| formula | case | theory | outer atoms move out from slab middle (Y) [Å] | outer atoms move out from slab middle (Mn) [Å] |
|---|---|---|---|---|
| (11-20) paraelectric hexagonal YMnO3 surface | top layer YMnO3, then YMnO3 | r2SCAN+U | -0.11 | -0.38 |